Tl2TeI6 (P21/c) was studied in r2SCAN+rVV10, where its compression modulus equals 16 GPa.
Na4ZnO3 (Cc, no. 9) was studied in r2SCAN+U, Reuss's bound at 300 K, where its r2SCAN+U Reuss bulk modulus B_R at room temperature equals 47.7 GPa.
Within r2SCAN, from the Fermi surface, V3Ni (Pm-3n) is found to have a directionally averaged Drude plasma energy of 2.52 eV.
Within HSE06, CaGa2Se4 (I-4, no. 82) is found to have a theoretical minimum direct energy gap of 3.24 eV.
Bi2InS4 (R-3m, no. 166) was studied in r2SCAN+rVV10, for the best-conducting or the mean polarisation, where its photon energy for an interband contribution of 1 to the imaginary permittivity (light polarized along the best-conducting direction or polarization-averaged) equals 0.43 eV.
BeCdSn2As4 (I-42m, no. 121) was studied in Boltzmann equation in r2SCAN+rVV10, where its wave-like tunneling fraction of the lattice thermal conductivity at room temperature from the Boltzmann transport equation with r2SCAN equals 0.51 %, its lattice thermal conductivity anisotropy ratio κ_max/κ_min at room temperature (BTE, r2SCAN) equals 1.29, its minimum principal component of κ_ph(300 K) from the BTE at the r²SCAN level equals 11.64 W/(m·K), its average phonon linewidth-to-frequency ratio at room temperature from the Boltzmann transport equation with r2SCAN equals 0.55 % and its mean phonon thermal conductivity κ_ph at room temperature calculated using r2SCAN with van der Waals corrections equals 13.9 W/(m·K).
HfTi5C5 (C2/m, no. 12) was studied in r²SCAN, where its rigidity modulus equals 163 GPa and its elastic modulus (E) equals 393 GPa.
wurtz-stannite Cu2HgSiSe4 was studied in r²SCAN, where its lattice contribution to the thermal conductivity along a at room temperature (Boltzmann transport, r2SCAN functional) equals 1.43 W/(m·K), its b-axis lattice thermal conductivity at room temperature from the Boltzmann transport equation with r2SCAN equals 1.04 W/(m·K), its phonon thermal conductivity along the c axis at room temperature from r2SCAN Boltzmann transport calculations equals 1.18 W/(m·K), its r2SCAN BTE mean free path Λ_50 at 50% thermal conductivity accumulation at room temperature equals 88.7 nm, its r2SCAN-BTE orientationally averaged lattice thermal conductivity at room temperature in the isotopically pure limit equals 1.23 W/(m·K) and its Γ_4ph/Γ_total of heat-carrying phonons at room temperature (r2SCAN, BTE) equals 24.7 %.
Within r2SCAN+U, CaLaMnNbO6 (P21, no. 4) (temperature: 300) is found to have a Γ_4ph/Γ_total of heat-carrying phonons at room temperature (r2SCAN+U, BTE) of 7.9 % and a mean free path at which the normalized cumulative κ_ph reaches 0.5 at room temperature in r²SCAN+U BTE calculations of 29.2 nm.
Within AMSET without the carriers' screening of phonons (r2SCAN's bands fitted to HSE06's, with spin-orbit coupling), BaAgTeF (P4/nmm, no. 129) is found to have a p-type carrier mobility at 600 K computed with AMSET of 7 cm²/Vs, a peak thermoelectric power factor (PF) for holes calculated with AMSET at 600 K of 2.7 μW/(cm K²), an AMSET thermopower at 600 K for 10¹⁹ cm⁻³ hole doping of 354 uV/K, a peak p-type ZT at 600 K with an assumed lattice thermal conductivity of 0.15, an AMSET-calculated p-type mobility at 600 K along the axis with the second-highest mobility of 11 cm²/Vs and a hole POP scattering rate at 600 K (undoped crystal) of 343.0 per ps.
Within phonons at Γ and the response to a field (r2SCAN+rVV10), SrBiO2I (Cmcm, no. 63) is found to have a zero-frequency dielectric constant ε(0) given to AMSET of 12.1 and an effective polar phonon frequency in energy units of 32 meV.
Within r2SCAN+rVV10, Be2Si2Bi3P (C2) is found to have a theoretical energy gap of 0.47 eV.
Within HSE06, Hf3SnO8 (P2, no. 3) is found to have a theoretical minimum direct energy gap of 5.63 eV and a theoretical energy gap including spin-orbit interaction of 5.51 eV.
Within HSE06, CaAsP2 (P-1, no. 2) is found to have an average volume per atom of 21.2 Å^3/atom.
Within r²SCAN, ε-Ag3Sn (Pmmn, no. 59) is found to have an electron-phonon resistivity at 300 K of 9.6 μΩ cm. When it is measured, the resistivity is 12.5 μΩ cm (Cu3Ti type (oP8)).
Within r²SCAN, Bi2Si3O9 (P63/m, no. 176) is found to have a rigidity modulus of 46 GPa and an elastic modulus (E) of 109 GPa.